Compound	System	Method	Remark	Result
reactant complex of the gas-phase reaction Mo(N(CH3)2)4 + Si(OH)(NH2)3 → Mo(OSi(NH2)3)(N(CH3)2)3 + HN(CH3)2	singlet; second reactant: a molecular model of a silanol on nitride; surface modeled: silicon nitride	ωB97X-D3(BJ)	spin-contaminated	r(Mo–N) of the scissile bond 1.96 Å; Mayer bond order (MBO) of the Mo–N bond cleaved during the reaction 0.79; r(H–O) of the scissile bond 0.99 Å; Mayer bond order (MBO) of the H–O bond cleaved during the reaction 0.86; r(Mo–O) for the bond made in the reaction 3.77 Å; Mayer bond order of the Mo–O bond formed in the reaction 0.02
gas-phase ligand exchange MoCp2Cl2 + SiH3N(CH3)2 → Mo(N(CH3)2)Cp2Cl + SiH3Cl	-	ωB97X-D3(BJ)	-	length of the new molybdenum–nitrogen bond in the first reaction product 2.05 Å; MBO(Mo–N) for the new bond in the first product 0.87; Hirshfeld charge q(Mo) in the first product 0.55 e; Si–Cl internuclear separation for the new bond in the second-listed product 2.05 Å; Mayer bond order of the second product's new silicon–chlorine bond 1.13; Hirshfeld charge of the silicon atom in the second product 0.34 e
gas-phase ligand exchange Mo((CH3)3CN)2(N(CH3)2)2 + SiH2Cl2 → Mo((CH3)3CN)2(N(CH3)2)Cl + SiH2ClN(CH3)2	-	ωB97X-D3(BJ)	-	bond length r(Mo–N) (reactant 1, reacting bond) 1.96 Å; Mo–N Mayer bond order in the first reactant (reacting bond) 0.81; Hirshfeld partial charge on the Mo atom of the first reactant 0.76 e; reacting Si-Cl bond distance in reactant 2 2.04 Å; Mayer bond order of the second reactant's reacting silicon–chlorine bond 1.18; Hirshfeld charge at the Si center of the second reactant 0.35 e